Calculated properties

freestanding (11-20)-oriented film of wurtzite ZnO (P63mc, 10 cation layers thick), H2O adsorbed on both faces, 3 per 29 Å² on each
functional: r2SCAN+rVV10
remark: not checked against measurements
energy relative to the bulk wurtzite (P63mc) phase and free H2O at 0 K: -99.6 meV per cation